Simulation summary

r2SCAN with HSE06 band edges gives Dy on GaAs(110) (remark: this method failed a lab check: a barrier's change between two contacts on one III–V crystal; this method failed a lab check: a barrier's change between two nitrides or other such compounds on Si or Ge; 4f levels left out) an n-SBH of 0.552 eV and a p-SBH of 0.674 eV. Measurements on Dy on GaAs find a Schottky barrier for electrons of 0.85 eV (single crystal, (100) face, n-type, I-V). r2SCAN+rVV10 with HSE06 band edges gives P63/mmc Cd(0001) on R-3m RbLaSe2(0001) (remark: this method failed a lab check: a barrier's change between two metals on one substrate) an n-SBH of 2.72 eV and a p-SBH of 0.153 eV. r2SCAN+rVV10 with HSE06 band edges gives Ru₂Si (100) [Pnma]/Bi₂S₃ (100) [Pnma] (remark: this method failed a lab check: a barrier's change between two metals on one substrate) an n-SBH of -0.0157 eV and a p-SBH of 1.64 eV. r2SCAN+rVV10 with HSE06 band edges predicts that MoSSe monolayer (Se side down) in contact with Ti (0001) (remark: this method failed a lab check: a barrier's change between two contacts, against spectra) has an n-SBH of 0.890 eV and a p-SBH of 1.06 eV. r2SCAN+rVV10 with HSE06 band edges predicts that BaMoO₃ (100) [Pm3̄m]/HfO₂ (111) [P2₁/c] (remark: this method failed a lab check: a barrier's change between two metals on one substrate) has an n-SBH of 1.36 eV and a p-SBH of 4.30 eV. r2SCAN with HSE06 band edges predicts that NiSi2 on Ge(001) has an n-SBH of 0.586 eV and a p-SBH of 0.0668 eV. r2SCAN+rVV10 with HSE06 band edges gives BaNbO₃ (110) [Pm3̄m]/InP (110) [F4̄3m] (remark: this method failed a lab check: a barrier's change between two metals on one substrate) an n-SBH of -0.371 eV and a p-SBH of 1.75 eV. r2SCAN+rVV10 with HSE06 band edges gives TiN (100) [Fm3̄m]/C (111) [Fd3̄m] (remark: this method failed a lab check: a barrier's change between two metals on one substrate) an n-SBH of 4.04 eV and a p-SBH of 1.27 eV. r2SCAN+rVV10 with HSE06 band edges gives Hf₃AlN (001) [Cmcm]/InGaP₂ (112) [P4̄m2] [zincblende (110)] (remark: this method failed a lab check: a barrier's change between two metals on one substrate) an n-SBH of 0.949 eV and a p-SBH of 0.831 eV. r2SCAN with HSE06 band edges predicts that Ru deposited on InAlAs₂ (001) (remark: this method failed a lab check: a barrier's change between two contacts on one III–V crystal; this method failed a lab check: a barrier's change between two nitrides or other such compounds on Si or Ge) has an n-SBH of 0.657 eV and a p-SBH of 0.703 eV. r2SCAN+rVV10 with HSE06 band edges predicts that the LiF (110)/Ru (0001) interface has an n-SBH of 6.16 eV. r2SCAN+rVV10 with HSE06 band edges gives Ag (111) [Fm3̄m]/Ca₂Ge (011) [Pnma], lattice match 2 (remark: this method failed a lab check: a barrier's change between two metals on one substrate) an n-SBH of 0.628 eV and a p-SBH of 0.0668 eV.